compound	case	method	remark	result
N_Si at the rough SiO₂/Si(001) interface	1.69×10¹⁴ cm⁻²	r2SCAN meta-GGA	another sort of site lies lower; a lone dopant may differ; an idealized interface; this method failed its lab check	dopant-induced potential step at the SiO₂/Si interface (positive when SiO₂ bands rise relative to Si) -0.06 eV
Sb in place of Ge at the interface of GeO2 on Ge(111)	1.79×10¹⁴ per cm²	r2SCAN meta-GGA	another sort of site lies lower; includes band bending; an idealized interface; this method failed its lab check	dopant-induced potential step at the GeO₂/Ge interface (positive when GeO₂ bands rise relative to Ge) -0.46 eV
Ga in place of Si at the interface of SiO2 on Si(110), abrupt model	1.59×10¹⁴ per cm²	r2SCAN meta-GGA	includes band bending; an idealized interface; this method failed its lab check	dopant-induced potential step at the SiO₂/Si interface (positive when SiO₂ bands rise relative to Si) 0.23 eV
B in place of Si at the interface of SiO2 on Si(111), abrupt model	0.49×10¹⁴ per cm²	r2SCAN meta-GGA	includes band bending; an idealized interface; this method failed its lab check	dopant-induced potential step at the SiO₂/Si interface (positive when SiO₂ bands rise relative to Si) 0.15 eV
Na_i at the SiO₂/Si₀.₅Ge₀.₅(001) heterointerface	0.81×10¹⁴ cm⁻²	r2SCAN meta-GGA	a nearly equal site gives another shift; includes band bending; an idealized interface; this method failed its lab check	electron potential energy step due to the dopant, SiO₂ side minus Si₀.₅Ge₀.₅ side -1.29 eV
interstitial Na at the interface between SiO₂ and Si(110), modelled as abrupt	0.8×10¹⁴ cm⁻²	r2SCAN meta-GGA	includes band bending; an idealized interface; this method failed its lab check	dopant-induced potential step at the SiO₂/Si interface (positive when SiO₂ bands rise relative to Si) -1.58 eV
phosphorus sitting on germanium or silicon sites where the SiO₂ layer meets the underlying Si₀.₇₅Ge₀.₂₅(001)	0.83×10¹⁴ cm⁻²	r2SCAN meta-GGA	a nearly equal site gives another shift; includes band bending; an idealized interface; this method failed its lab check	electron potential energy step due to the dopant, SiO₂ side minus Si₀.₇₅Ge₀.₂₅ side -0.58 eV
Cl_i at the SiO₂/Si₀.₇₅Ge₀.₂₅(001) heterointerface	0.83×10¹⁴ cm⁻²	r2SCAN meta-GGA	another sort of site lies lower; a nearly equal site gives another shift; includes band bending; an idealized interface; this method failed its lab check	electron potential energy step due to the dopant, SiO₂ side minus Si₀.₇₅Ge₀.₂₅ side 0.26 eV
F as an interstitial at the interface of GeO2 on Ge(111)	1.79×10¹⁴ per cm²	HSE06 hybrid DFT	another sort of site lies lower; a nearly equal site gives another shift; includes band bending; an idealized interface; this method failed its lab check	dopant-induced potential step at the GeO₂/Ge interface (positive when GeO₂ bands rise relative to Ge) 0.47 eV
aluminum impurity replacing silicon at the interface between β-phase Si₃N₄ and Si(111)	1.95×10¹⁴ cm⁻²	r2SCAN meta-GGA	includes band bending; an idealized interface; this method failed its lab check	dopant-induced potential step at the Si₃N₄/Si interface (positive when Si₃N₄ bands rise relative to Si) 0.28 eV
boron impurity replacing silicon at the interface between β-phase Si₃N₄ and Si(111)	1.95×10¹⁴ cm⁻²	HSE06 hybrid DFT	another sort of site lies lower; a nearly equal site gives another shift; includes band bending; an idealized interface; this method failed its lab check	dopant-induced potential step at the Si₃N₄/Si interface (positive when Si₃N₄ bands rise relative to Si) 0.26 eV
substitutional Al at the SiO₂/Si(001) interface, Si site, dimer model	1.69×10¹⁴ cm⁻²	HSE06 hybrid DFT	includes band bending; an idealized interface; this method failed its lab check	dopant-induced potential step at the SiO₂/Si interface (positive when SiO₂ bands rise relative to Si) 0.71 eV